Simulation summary

Calculations on neutral interstitial germanium (Ge$_{\mathrm{i}}$) in Y$_{8}$Ge$_{3}$PS$_{4}$ (R-3m) (32-atom simulation cell) with HISS yield a N(E) within ~0.4 eV of E$_{F}$ of 0.181 states/eV per atom.

With DFT-HSE06, we obtain for beryllium substituting for aluminum (Be$_{\mathrm{Al}}$) (next to 5 As and 1 P) in GaAl$_{6}$P$_{3}$As$_{4}$ (C2/m) (1 of 18 replaced) a N(E) within ~0.4 eV of E$_{F}$ of 0.309 states/eV per atom.

With DFT-PBEsol, we obtain for Mg3InO (Pm-3m) a N(E) within ~0.4 eV of E$_{F}$ of 0.314 states/eV per atom and a highest Gamma-point phonon wavenumber of the calculated cell of 309.2 1/cm.

Calculations on Cu$_{3}$AlS$_{4}$ (I-42m) with HISS yield a N(E) within ~0.4 eV of E$_{F}$ of 0.500 states/eV per atom.

With DFT-PBEsol, we obtain for manganese substituting for iridium (Mn$_{\mathrm{Ir}}$) (site 1 of 3) in La$_{2}$TiIr$_{4}$Ge$_{3}$ (C222) (1 of 12 replaced) a N(E) within ~0.4 eV of E$_{F}$ of 0.699 states/eV per atom, a spin polarisation in the vicinity of the Fermi level of -4.68 %, a net magnetic moment of the simulation cell (spin only) of 2.181 Bohr magnetons and a max. atomic spin moment m$_{s}$ of 2.464 Bohr magnetons.

With r²SCAN+SOC, we obtain for Ti2InS (R-3m) a N(E) within ~0.4 eV of E$_{F}$ of 0.801 states/eV per atom.

With TM, we obtain for the neutral hydrogen interstitial (H$_{\mathrm{i}}$) in CsTe$_{2}$O$_{6}$ (Fd-3m) (36-atom simulation cell) (remark: doubtful: the cells may differ in a second way, such as a distortion that only some of them made, so their differences needn't come from the stated change) a N(E) within ~0.4 eV of E$_{F}$ of 0.074 states/eV per atom.

Calculations on Ti substituting for Sc (site 3 of 3) in Sc5Pt4Sn (P4/mmm) (1 in 20) with DFT-PBEsol yield a N(E) within ~0.4 eV of E$_{F}$ of 0.724 states/eV per atom.

Calculations on Fe$_{5}$Co$_{6}$Ge (Immm) with DFT-PBEsol yield a N(E) within ~0.4 eV of E$_{F}$ of 0.870 states/eV per atom, a spin polarisation in the vicinity of the Fermi level of -57.70 % and a max. atomic spin moment m$_{s}$ of 2.790 Bohr magnetons.

Calculations on Cd substituting for Si in Ni3Si (Pm-3m) (1 in 8) with DFT-r2SCAN yield a N(E) within ~0.4 eV of E$_{F}$ of 0.752 states/eV per atom.

Calculations on the neutral hydrogen interstitial (H$_{\mathrm{i}}$) in YPdAl$_{5}$ (P4/mmm) (28-atom simulation cell) with DFT-PBEsol yield a N(E) within ~0.4 eV of E$_{F}$ of 0.288 states/eV per atom.

With MS2, we obtain for Bi$_{2}$Pd (Pa-3) a N(E) within ~0.4 eV of E$_{F}$ of 0.458 states/eV per atom.

With DFT (LDA), we obtain for palladium substituting for silver (Pd$_{\mathrm{Ag}}$) (site 3 of 3) in Ag$_{3}$Cu$_{3}$Al (R3m) (1 of 12 replaced) a N(E) within ~0.4 eV of E$_{F}$ of 0.284 states/eV per atom.

With DFT-r2SCAN, we obtain for Ag$_{3}$Pd$_{3}$InSb (Imm2) a N(E) within ~0.4 eV of E$_{F}$ of 0.364 states/eV per atom.

With GFN1-xTB (tight binding), we obtain for a neutral sulfur vacancy (V$_{\mathrm{S}}$) (site 1 of 3) in ordered TiPtS$_{1.5}$Se$_{2.5}$ (Pm) (24-atom simulation cell) a N(E) within ~0.4 eV of E$_{F}$ of 1.049 states/eV per atom.

With DFT-PBEsol, we obtain for a neutral Ca vacancy in Ca2RhPt3Sn4 (P-4m2) (30-atom cell) a N(E) within ~0.4 eV of E$_{F}$ of 0.465 states/eV per atom.